{"formula": "ThPd2Si2", "sg": "I4/mmm", "case": "+2.4% biaxial strain parallel to (001), zero out-of-plane strain", "xc": "r2SCAN", "remark": "without LO-TO splitting", "highest zone-center phonon frequency [cm⁻¹]": 375}
{"formula": "HfNbS4", "sg": "I-4m2", "case": "at 5 GPa", "xc": "PBEsol", "density of states within about 0.2 eV of the Fermi level [states/eV per atom]": 0.340}
{"formula": "ordered ZnS0.5Se0.5", "sg": "P3m1", "case": "under biaxial strain of -1% in the (0001) plane", "xc": "SevenNet-0 (machine-learned potential)", "energy relative to the unstrained cell [meV/atom]": 1.667, "mean in-plane stress, positive in tension [GPa]": -1.227}
{"formula": "Sn3S4Se2", "sg": "P-3m1", "case": "+0.75% biaxial strain in the (0001) plane", "xc": "MACE-MPA-0+D3(BJ) (machine-learned potential)", "energy relative to the unstrained cell [meV/atom]": 1.232, "mean in-plane stress, positive in tension [GPa]": 1.091}